{"compound": "BaPd3In2", "space_group": "P6/mmm, no. 191", "method": "r2SCAN", "bulk resistivity times mean free path along the axis where the product is largest [×10⁻¹⁶ Ω m²]": 60.3}